We ran HSE06-D3//r²SCAN+rVV10 on CHF<sub>3</sub> on clean GaAs(110) (molecular adsorption, coverage 0.74 nm⁻²) (remark: the same calculation in r2SCAN+rVV10 missed its lab check) and found that its adsorption energy E<sub>ads</sub> (negative = exothermic) is -0.26 eV.
We ran optB88-vdW//rev-vdW-DF2 on CH<sub>3</sub>OH adsorbed on Ru(0001) precovered with 0.6 cymene per nm² (1.59 nm² cell, cymene: p-cymene) (remark: the same calculation in rev-vdW-DF2 missed its lab check on clean surfaces) and found that its E<sub>ads</sub> (negative if bound) is -0.72 eV.
We ran HSE06-D3//r²SCAN+rVV10 on SiH(NMe2)3 adsorbed on bare β-Si3N4(0001) (coverage 0.67 per nm², intact) (remark: not checked against measurements; the surface is metastable, as it has a lower form; at best metastable, as a reacted form is lower in r2SCAN+rVV10) and found that its adsorption energy E<sub>ads</sub> (negative = exothermic) is -3.64 eV.
We ran RPBE//rev-vdW-DF2 on the NH<sub>3</sub> adsorbate on molybdenum (321) with ethylbenzene preadsorbed at an areal density of 1.2 nm⁻² (1.67 nm² cell, PhEt: ethylbenzene) (remark: the same calculation in rev-vdW-DF2 missed its lab check on clean surfaces) and found that its E<sub>ads</sub> (negative if bound) is -0.58 eV.
We ran r²SCAN+rVV10//rev-vdW-DF2 on Ir(C<sub>2</sub>H<sub>4</sub>)<sub>2</sub>(acetylacetonate) adsorbed on the Ir(211) surface pre-covered by 4.4 Al atoms per nm² (1.82 nm² cell, acac: acetylacetonate) (remark: the same calculation in rev-vdW-DF2 missed its lab check on clean surfaces; an adsorbed state may be short-lived) and found that its E<sub>ads</sub> (negative if bound) is -4.26 eV.
We ran HSE06-D3//r²SCAN+rVV10 on MgCp2 adsorbed on aminated monoclinic HfO2(001), with 3.8 bridging NH2 and 3.8 bridging OH per nm² (molecular adsorption, coverage 0.95 nm⁻²) (remark: not checked against measurements; partly dissociated, with a bond stretched by over 18%; the surface is metastable, as it has a lower form) and found that its adsorption energy E<sub>ads</sub> (negative = exothermic) is -1.25 eV.
When Al(CH<sub>3</sub>)<sub>3</sub>/NiAl(100) (Al-terminated) is calculated with RPBE//rev-vdW-DF2 (remark: the same calculation in rev-vdW-DF2 missed its lab check; some starts fell apart, so it may be short-lived), the E<sub>ads</sub> (negative if bound) is -0.50 eV and the formation energy relative to Al(s), CH<sub>4</sub>(g) and H<sub>2</sub>(g) is 1.60 eV.
We ran ωB97M-V//r²SCAN+rVV10 on EtSH adsorbed on bare Si(111), with adatoms and rest atoms (2×2) (coverage 0.65 per nm², intact) (remark: the same calculation in r2SCAN+rVV10 missed its lab check; at best metastable, as a reacted form is lower in r2SCAN+rVV10) and found that its adsorption energy E<sub>ads</sub> (negative = exothermic) is -0.82 eV.